First-principles data

AlMe2(OiPr) adsorbed on Ru(0001), with a quarter layer of O in hcp hollows (2×2), molecularly adsorbed at 0.99 per nm²; r2SCAN+rVV10; shortest O-Ru bond length between adsorbate and surface: 2.16 angstrom; shortest Al-O bond length between adsorbate and surface: 1.86 angstrom; largest Δr(Al–O) upon adsorption: 0.164 angstrom; largest Δr(C–O) upon adsorption: 0.043 angstrom; largest Δr(Al–C) upon adsorption: 0.026 angstrom